Computed values

When the aqueous cleavage of the Ti-O bond of Ti(OH)3-OTi(OH)3 (a cluster model of TiO2) by F⁻ (no further explicit waters, etchant at 1 mol/L, a path on which the metal first binds the new group) is calculated with LC-ωPBE-D3(BJ)/SMD//B3LYP-D4 (remark: this method missed its lab check; the metal has fewer neighbors than in many solids, so may react far more easily than its film; the metal may hold too few waters; with so few waters the barrier may be far off; ωB97M-V's barriers on metals are below measured ones; forms with a further bridge, which can be much lower, were left out), the Gibbs energy barrier at 25 °C (largest rise from the reactants or any minimum reached first) is 47.2 kJ/mol and the log10 of the Eyring rate per bond in s⁻¹ (25 °C, 1 mol/L of etchant) is 4.5.
We ran harmonic transition-state theory on optB88-vdW//rev-vdW-DF2 on the reaction Mo(NH2)Cp2* + H* → Mo(NH2)(Cp)* + CpH* on Mo/N-terminated β-Mo2N(001) (remark: the same calculation in rev-vdW-DF2 missed its lab check on barriers; only an estimate, as no saddle converged) and found that its log10 of the backward rate constant in s⁻¹ (300 °C, per site at unit coverages) is -9.4.
We ran r2SCAN with semicore states on an O atom (bonded to 2 Ga and 1 Zn at 1.83 to 1.99 Å) in amorphous indium gallium zinc oxide with an atomic ratio of In:Ga:Zn = 1:4:1 (defect-free, quenched sample 8) (remark: such values missed their lab check; a learned potential made the glass) and found that its quadrupole coupling C_Q of ¹⁷O is 4.73 MHz.
We ran HSE06 ΔSCF on r2SCAN+rVV10 geometries on a C atom (in C10H10O3Y; bonded to H, 2 C and Y; C-C 1.40 Å, C-Y 2.64 Å) of the adsorbed product of the step O-Y(C5H5)2* + O3 → O-Y(C5H5)(C5H5O3)* (earlier: YCp3 binds at O-H and loses Cp as CpH) on α-cristobalite SiO2(101) surface with 4.9 single silanol groups per nm² (coverage 0.61 per nm²) (remark: not checked against measurements; the product may have lower forms) and found that its core-level C 1s binding-energy shift (relative to C bonded to H, 2 C and Y in gaseous YCp3) is 0.80 eV.
When the band of the rock of CH3 bonded to C (mixed with the C-C stretch of CH3 bonded to C; rock of CH2 bonded to C and N; the higher in wavenumber of 2 such; 7 modes per cell) at the reacting site after the step Si-H* + Hf(NEt2)4 → Si-Hf(NEt2)3* + HNEt2 on (2×1)-reconstructed Si(100) surface with each dimer atom capped by a single H (1.2 nm² cell) is calculated with DFT-PBEsol (remark: the product may have lower forms), the harmonic wavenumber (intensity-weighted mean) is 1063 cm-1.
We ran DFT-r2SCAN on Ta on Hf's site next to interstitial H in monoclinic HfO2 (P21/c) (charge 0) and found that its Bader charge of O (mean over 2 atoms 1.9 Å from the defect's centre) is -1.29 e, its Bader charge of O (one atom 2.0 Å from the defect's centre) is -1.25 e, its Bader charge of O (one atom 2.1 Å from the defect's centre) is -1.33 e, its Bader charge of Hf (one atom 2.7 Å from the defect's centre) is 2.65 e, its Bader charge of O (one atom 2.8 Å from the defect's centre) is -1.27 e and its Bader charge of O (one atom 2.9 Å from the defect's centre) is -1.34 e.
When a Zn atom (bonded to 4 O; 3.36 Å from the defect) at an O vacancy (charge +2; the missing O was bonded to 2 Ga and 2 Zn; nearest metals Zn at 2.1 Å, Ga at 2.2 Å, Ga at 2.5 Å, Zn at 2.6 Å and Zn at 3.1 Å) in a-Ga-Zn-O (cation ratio Ga:Zn = 1:2) is calculated with HSE06 on r2SCAN geometries (remark: such values missed their lab check; a learned potential made the glass; includes a lasting rearrangement of the glass), the quadrupole coupling C_Q of ⁶⁷Zn is 33.6 MHz.
We ran RPBE on r2SCAN geometries on Hf migration by the vacancy mechanism in TiC (Fm-3m) (on Ti's site, paired with a vacancy of Ti) (remark: not checked against measurements; a lower path may be missing; activation energies built on it missed their lab check) and found that its migration barrier (in all three dimensions) is 5.80 eV and its top of the highest hop in which the guest moves (above the lowest guest-vacancy pair) is 5.62 eV.
We ran optB88-vdW//rev-vdW-DF2 on SiH3N(CH3)2(ads) → SiH2N(CH3)2(ads) + H(ads) on Si-terminated TaSi2(10-12), CH3-precovered at 7.9 nm⁻² (1.53 nm² cell) (remark: the same calculation in rev-vdW-DF2 missed its lab check on clean surfaces' barriers; the layer has a lower arrangement that the search missed; the surface itself rearranges) and found that its energy of the transition state relative to the gas-phase reactant is 0.45 eV.
When vanadium at the indium position in bixbyite In2O3 (charge 0, spin 1, on the In site with 6 O at a mean 2.19 Å, about C2 symmetry, nucleus: In with 6 O at 2.14 to 2.23 Å, 3.33 Å from the atom with the most spin, mean of 2 alike) is calculated with PBEsol on HSE06 geometries (remark: the sign means little, as η is near 1), the quadrupole coupling eQVzz/h of ¹¹⁵In is 94.8 MHz.
We ran TASK on threefold-coordinated Ge (three Ge neighbours) with added OH, close to the interface of HfO2 on Ge(001) (0.6 Å into the Ge from interface 2, the lower (001) face of Ge against HfO2) (remark: one site in one model; one charge is only metastable; a lower structure may be missing; the passivant also bonds to other atoms; a nearby site is lower; a lower state of another sort isn't counted; its depth differs with its charge; the same calculation in HSE06 missed its lab check) and found that its transition level above valence band of Ge (0/-1) is 1.85 eV.
When Ca- and Ta-codoped o-HfO2 (Pca2₁), Ca at 3.12% and Ta at 6.25% of the cation sublattice (stress-free, one quasi-random Hf29Ta2CaO64 cell, uniform polarization reversal with the polar and spacer layers swapping roles) is calculated with r2SCAN+rVV10, the mean travel of the anions relative to the cations is 0.574 Å and the effective charge of an anion over its travel is -1.95 e.
When the dissociation of TaNI3* into TaNI2* and I* on N-terminated ε-TaN(10-11) is calculated with optB88-vdW//rev-vdW-DF2 (remark: the same calculation in rev-vdW-DF2 missed its lab check; the saddle has no imaginary mode on a rigid slab), the activation barrier from the adsorbed reactant is 0.00 eV.
When the electron-impact fragmentation of Ru(CO)3(NH3) gas into the anion Ru(CO)2(NH3)⁻ and the cation CO⁺ is calculated with CCSD(T)//ωB97X-D3(BJ) (remark: not checked against measurements; some of this molecule's thresholds have a large triples correction), the thermochemical threshold energy at 0 K is 14.90 eV.
When the band of the wag of NH2 bonded to Ga (mixed with the Ga-N stretch of NH2 bonded to Ga; the lower in wavenumber of 2 such; one mode per cell) at the reacting site after the step N-H* + HfCl4 → N-HfCl3* + HCl on GaN(10-10) fully covered with Ga–NH2 and N–H groups (one adsorbate per top-layer Ga or N) (1.0 nm² cell) is calculated with DFT-PBEsol (remark: not checked against measurements; the product may have lower forms; less sure, as it couples to atoms that were held; rough, from few k-points), the infrared intensity (per cell, summed over both in-plane directions) is 80 km/mol.
We ran DFT-PBEsol on Ru2Al3 (I4/mmm) (Os2Al3-type structure, in shear on (110) along [1-10], other stresses relaxed) and found that its true shear stress (at 1.4% shear strain) is 1.45 GPa, its true shear stress (at 3.5% shear strain) is 3.63 GPa, its true shear stress (at 7% shear strain) is 7.21 GPa, its true shear stress (at 10.5% shear strain) is 10.5 GPa, its true shear stress (at 14% shear strain) is 13.1 GPa and its true shear stress (at 15.8% shear strain) is 14.1 GPa.
We ran LAK on r2SCAN geometries on a Ga atom (bonded to 4 O; 3.52 Å from the defect) at an O vacancy holding two H (charge +2; as one H on metal and a hydroxyl; the missing O was bonded to 2 Ga; nearest metals Ga at 1.8 Å, Ga at 2.0 Å, Ga at 2.7 Å, In at 3.3 Å and In at 3.5 Å) in a-In-Ga-O (cation ratio In:Ga = 1:2) (remark: such values missed their lab check; a learned potential made the glass) and found that its quadrupole coupling C_Q of ⁷¹Ga is 19.1 MHz.
We ran rev-vdW-DF2 on the reaction Cu(Cp)* → Cu* + (Cp)* on Al/Cu-terminated θ-CuAl2(101) (remark: this method missed its lab check; the saddle has no imaginary mode on a rigid slab; the surface itself rearranges) and found that its activation barrier from the adsorbed reactant is 0.26 eV.
We ran DFT-HSE06 on a complex of lanthanum at the zirconium position and a hydrogen interstitial in monoclinic ZrO2 (charge -1, spin 1/2, about C1 symmetry, nucleus: Zr with 7 O at 2.09 to 2.27 Å, 3.32 Å from the atom with the most spin) (remark: hardly checked against measurements for such a metal; this charge is never the stable one; the orbital term is left out, and may be large; the isotropic part lacks core polarization) and found that its axial ⁹¹Zr hyperfine coupling b (A∥ = a + 2b) is -5.26 MHz.
When C (P6_3/mmc, #194) (graphitic structure, in shear on (10-10) along [-12-10], other stresses relaxed) is calculated with r2SCAN+rVV10 (remark: past the first instability in r2SCAN+rVV10), the strain normal to the plane (at 1.4% shear strain) is 0.0 %, the strain normal to the plane (at 3.5% shear strain) is 0.1 %, the strain normal to the plane (at 7% shear strain) is 0.3 %, the strain normal to the plane (at 10.5% shear strain) is 0.6 %, the strain normal to the plane (at 14% shear strain) is 1.0 % and the strain normal to the plane (at 17.5% shear strain) is 1.7 %.
We ran r2SCAN ΔSCF on Si on Ga's site next to interstitial H in zinc-blende GaP (F-43m) (charge 0, atom: Si with 1 H at 1.54 Å and 4 P at 2.28 to 2.61 Å, part of the defect) (remark: such values missed their lab check; one k-point can split like atoms by about 0.3 eV; the frozen core may make Si's shifts 10 to 20% too large) and found that its core-level Si 2p binding-energy shift (relative to Si on Ga's site at charge +1) is -0.84 eV, its initial-state part of the Si 2p shift (relative to Si on Ga's site at charge +1) is -0.87 eV and its final-state (screening) part of the Si 2p shift (relative to Si on Ga's site at charge +1) is 0.03 eV.
We ran ωB97M-V/SMD//B3LYP-D4 on Ge–Si bond oxidation in GeH2(SiH3)-SiH3 (SiGe model cluster) by aqueous HO2⁻ (4 further explicit waters, etchant at 1 mol/L, multistep oxidation) (remark: this method missed its lab check) and found that its electronic energy of the reactant complex relative to the separated reactants is -22.7 kJ/mol, its electronic energy of the first transition state relative to the separated reactants (Si-O forms) is -19.5 kJ/mol, its electronic energy of the first intermediate relative to the separated reactants (with the bond whole) is -35.4 kJ/mol, its electronic energy of the second transition state relative to the separated reactants (Ge-Si breaks) is -7.9 kJ/mol, its electronic energy of the second intermediate relative to the separated reactants (with the bond broken and nothing in its place) is -33.0 kJ/mol and its electronic energy of the third transition state relative to the separated reactants (Ge-O forms, O-O breaks and H transfer) is -4.3 kJ/mol.
We ran r2SCAN with a full core hole on an O atom (neighbours Ga at 1.83 Å (which has 4 O), Zn at 1.93 Å (4 O), Zn at 2.02 Å (4 O), Zn at 2.19 Å (5 O)) in amorphous indium gallium zinc oxide with an atomic ratio of In:Ga:Zn = 2:3:1 (defect-free, quenched sample 2, 1 eV broadening, energy scale calibrated to ZnO's measured peak) (remark: such values missed their lab check; a learned potential made the glass) and found that its onset of the O K-edge absorption (where the cross-section reaches 0.25 Mb) is 532.72 eV, its centroid of the O K-edge absorption (over 528 to 548 eV) is 538.37 eV, its peak energy of the O K-edge absorption (1st of 2 peaks) is 535.4 eV and its peak energy of the O K-edge absorption (2nd of 2 peaks) is 543.3 eV.
We ran DFT-HSE06 on iron at the boron position in cubic BAs (F-43m, #216) (net spin 5 μB at charge 0 and 4 μB at charge -1) (remark: the spin is unsure) and found that its mass-weighted displacement ΔQ between the charge states (0/-1) is 0.51 amu^½ Å and its largest displacement of an atom between the charge states (0/-1) is 0.02 Å.